Calculated properties

hydroxylated monoclinic ZrO₂(1̄11) with 4.5 bridging OH/nm², reaction O-H* + SiCl4 → O-SiCl3* + HCl (first ligand exchange), 1.33 nm² supercell
functional: RPBE//r²SCAN+rVV10
remark: r2SCAN+rVV10 missed its lab check on barriers; the products lie above the transition state; the saddle covers only part of the step
ΔE‡ (from the adsorbed state): 0.11 eV
ΔE‡ measured from the infinitely separated reactants: 0.13 eV
ΔE‡_overall, largest rise from any state to a subsequent one, desorption step included: 0.13 eV

OH-terminated wz-CoO(0001), 5.7 bridge-bonded OH per nm², a model for cobalt's native oxide, reaction HfCl4 → HfCl3* + Cl*, surface cell area 1.40 nm²
functional: r²SCAN+rVV10
remark: this method missed its lab check on barriers; includes a rearrangement of the surface
barrier height measured from the adsorbed state: 0.29 eV

amorphous Ta₂O₅ with 4.7×10¹⁴ OH/cm², reaction AcOH → OAc* + H* (by O-H scission; AcOH = acetic acid), surface cell area 1.27 nm²
functional: r²SCAN+rVV10
remark: this method missed its lab check on barriers; one patch of a glass that a learned potential made; the slab has a lower form
barrier height measured from the adsorbed state: 0.36 eV
transition-state level, with the zero of energy at the separated reactants: -1.20 eV

bare α-quartz SiO2(0001), closed by siloxane bridges, etch step (*O)4Si + HF(g) → (*O)3SiF + *OH (HF breaking the Si-O back bond), 1.44 nm² cell
functional: ωB97M-V//r²SCAN+rVV10 with a CCSD(T) cluster correction
remark: r2SCAN+rVV10 missed its lab check on barriers; a higher saddle may lie on the way
barrier height measured from the adsorbed state: 1.92 eV
relative energy of the transition state, with the separated reactants as zero: 1.70 eV
E_a,reverse relative to an intermediate: 0.56 eV